{"compound": "Ag3In2Ga2", "space_group": "C2/m, #12", "method": "r²SCAN", "indium electric field gradient (Vzz) [×10²¹ V/m²]": 9.39, "asymmetry parameter η of the In EFG tensor": 0.09, "magnitude of the In quadrupole coupling constant [MHz]": 175, "highest ν_NQR(In) [MHz]": 29.2, "gallium electric field gradient (Vzz) [×10²¹ V/m²]": -5.78, "asymmetry parameter η of the Ga EFG tensor": 0.37}
{"compound": "Ca2IrZn", "space_group": "R3m, #160", "method": "r2SCAN+rVV10", "zinc electric field gradient (Vzz) [×10²¹ V/m²]": 9.16, "asymmetry parameter η of the Zn EFG tensor": 0.00, "magnitude of the Zn quadrupole coupling constant [MHz]": 27.0, "highest ν_NQR(Zn) [MHz]": 8.11}
{"compound": "In3Bi", "space_group": "I4/mmm, #139", "method": "r2SCAN+rVV10", "bismuth electric field gradient (Vzz) [×10²¹ V/m²]": 6.65, "asymmetry parameter η of the Bi EFG tensor": 0.00, "magnitude of the Bi quadrupole coupling constant [MHz]": 67.9, "highest ν_NQR(Bi) [MHz]": 11.3}
{"compound": "Cr2ZnN", "space_group": "R3m, #160", "method": "r²SCAN", "zinc electric field gradient (Vzz) [×10²¹ V/m²]": -5.61, "asymmetry parameter η of the Zn EFG tensor": 0.21, "magnitude of the Zn quadrupole coupling constant [MHz]": 16.5, "highest ν_NQR(Zn) [MHz]": 4.92, "nitrogen electric field gradient (Vzz) [×10²¹ V/m²]": 0.59, "asymmetry parameter η of the N EFG tensor": 0.71}
{"compound": "Y2CoRuGa", "space_group": "Imm2, #44", "method": "r²SCAN", "yttrium electric field gradient (Vzz) [×10²¹ V/m²]": -7.29, "asymmetry parameter η of the Y EFG tensor": 0.95, "cobalt electric field gradient (Vzz) [×10²¹ V/m²]": -1.90, "asymmetry parameter η of the Co EFG tensor": 0.31, "magnitude of the Co quadrupole coupling constant [MHz]": 19.3, "highest ν_NQR(Co) [MHz]": 4.09}
{"compound": "Y5Cu4In", "space_group": "P4/mmm, #123", "method": "r²SCAN", "indium electric field gradient (Vzz) [×10²¹ V/m²]": -8.88, "asymmetry parameter η of the In EFG tensor": 0.00, "magnitude of the In quadrupole coupling constant [MHz]": 166, "highest ν_NQR(In) [MHz]": 27.6}
{"compound": "Sr3CaMn2FeO10", "space_group": "I4mm, #107", "method": "r2SCAN+U", "calcium electric field gradient (Vzz) [×10²¹ V/m²]": -1.41, "asymmetry parameter η of the Ca EFG tensor": 0.00, "magnitude of the Ca quadrupole coupling constant [MHz]": 1.39, "highest ν_NQR(Ca) [MHz]": 0.299, "iron electric field gradient (Vzz) [×10²¹ V/m²]": 0.15, "asymmetry parameter η of the Fe EFG tensor": 0.00}
{"compound": "BiInGa2S6", "space_group": "C2/c, #15", "method": "r²SCAN", "bismuth electric field gradient (Vzz) [×10²¹ V/m²]": 6.57, "asymmetry parameter η of the Bi EFG tensor": 0.32, "magnitude of the Bi quadrupole coupling constant [MHz]": 67.0, "highest ν_NQR(Bi) [MHz]": 11.1, "indium electric field gradient (Vzz) [×10²¹ V/m²]": -11.2, "asymmetry parameter η of the In EFG tensor": 0.26}
{"compound": "Na2HfSnTe4", "space_group": "P2/m, #10", "method": "r2SCAN+rVV10", "hafnium electric field gradient (Vzz) [×10²¹ V/m²]": -13.1, "asymmetry parameter η of the Hf EFG tensor": 0.06, "magnitude of the Hf quadrupole coupling constant [MHz]": 1064, "highest ν_NQR(Hf) [MHz]": 228, "tin electric field gradient (Vzz) [×10²¹ V/m²]": 1.89, "asymmetry parameter η of the Sn EFG tensor": 0.23}
{"compound": "YZrCu4", "space_group": "Pmmm", "method": "r²SCAN", "yttrium electric field gradient (Vzz) [×10²¹ V/m²]": 4.35, "asymmetry parameter η of the Y EFG tensor": 0.14, "zirconium electric field gradient (Vzz) [×10²¹ V/m²]": -2.78, "asymmetry parameter η of the Zr EFG tensor": 0.10, "magnitude of the Zr quadrupole coupling constant [MHz]": 11.8, "highest ν_NQR(Zr) [MHz]": 3.54}
{"compound": "Cs2Zn3ScF12", "space_group": "R-3m", "method": "r²SCAN", "cesium electric field gradient (Vzz) [×10²¹ V/m²]": -0.33, "asymmetry parameter η of the Cs EFG tensor": 0.00, "magnitude of the Cs quadrupole coupling constant [MHz]": 0.028, "highest ν_NQR(Cs) [MHz]": 0.006, "zinc electric field gradient (Vzz) [×10²¹ V/m²]": -3.64, "asymmetry parameter η of the Zn EFG tensor": 0.18}
{"compound": "Hf2RhZn", "space_group": "P4/mmm, #123", "method": "r²SCAN", "hafnium electric field gradient (Vzz) [×10²¹ V/m²]": -16.7, "asymmetry parameter η of the Hf EFG tensor": 0.63, "magnitude of the Hf quadrupole coupling constant [MHz]": 1360, "highest ν_NQR(Hf) [MHz]": 279, "rhodium electric field gradient (Vzz) [×10²¹ V/m²]": 4.60, "asymmetry parameter η of the Rh EFG tensor": 0.00}
{"compound": "Y3Mn2Fe7", "space_group": "R-3m, #166", "method": "r²SCAN", "manganese electric field gradient (Vzz) [×10²¹ V/m²]": -2.55, "asymmetry parameter η of the Mn EFG tensor": 0.00, "magnitude of the Mn quadrupole coupling constant [MHz]": 20.3, "highest ν_NQR(Mn) [MHz]": 6.10}
{"compound": "Tl5Nb2S4Cl9", "space_group": "Immm, #71", "method": "r2SCAN+rVV10", "niobium electric field gradient (Vzz) [×10²¹ V/m²]": 9.48, "asymmetry parameter η of the Nb EFG tensor": 0.31, "magnitude of the Nb quadrupole coupling constant [MHz]": 73.3, "highest ν_NQR(Nb) [MHz]": 12.1, "sulfur electric field gradient (Vzz) [×10²¹ V/m²]": 18.8, "asymmetry parameter η of the S EFG tensor": 0.20}
{"compound": "CsAtCl6", "space_group": "R-3m", "method": "r2SCAN+rVV10", "cesium electric field gradient (Vzz) [×10²¹ V/m²]": -2.03, "asymmetry parameter η of the Cs EFG tensor": 0.00, "magnitude of the Cs quadrupole coupling constant [MHz]": 0.168, "highest ν_NQR(Cs) [MHz]": 0.036, "astatine electric field gradient (Vzz) [×10²¹ V/m²]": 4.38, "asymmetry parameter η of the At EFG tensor": 0.00}
{"compound": "VRhPd", "space_group": "I4mm, #107", "method": "r²SCAN", "palladium electric field gradient (Vzz) [×10²¹ V/m²]": 4.99, "asymmetry parameter η of the Pd EFG tensor": 0.06, "magnitude of the Pd quadrupole coupling constant [MHz]": 79.6, "highest ν_NQR(Pd) [MHz]": 23.9}